formula  system  theory  remark  result
reaction Ru(PhEt)(chd)* + O* → Ru(cyclo[C(CHCH3)CHCHCHCHCH])(chd)* + OH* on Ru(0001)  PhEt: ethylbenzene, chd: 1,3-cyclohexadiene  r²SCAN+rVV10//rev-vdW-DF2  this method puts whole depositions too far uphill  energy change of the surface reaction, each species adsorbed on its own -2.13 eV
a 6-atom Au cluster on TiN(111), with a full layer of O in the places of the next N  lowest form found, unreacted with the surface  DFT (PBEsol)  the same calculation in r2SCAN+rVV10 missed its lab check; a larger cell may hold a lower, longer shape; rests on an intact structure that is metastable against reacting with the surface; an idealized termination  −E_form per atom of the adsorbed cluster, relative to isolated adatoms (positive = stable) 1.82 eV; detachment energy of one atom to an isolated adatom 2.15 eV; E_frag (4 + 2 atoms, fragments adsorbed) 2.40 eV; E_frag (3 + 3 atoms, fragments adsorbed) 1.97 eV
aluminum arsenide (AlAs)  Nb_Al center  r²SCAN with HSE06 band edges  a charge may not be stable  upper limit of the stable charge-state range 2 e
one Ru atom on free-standing graphene with a Stone-Wales defect  -  r²SCAN+rVV10  not checked against measurements; assumes that the spin changes freely  Eb for penetration through the sheet, from the landing site 2.94 eV